GGA-PBEsol predicts that SrLaAsS (R3m) (+1.8% shear strain between [11-20] and [0001]) (remark: without LO-TO splitting) has a top optical phonon of 207 cm-1.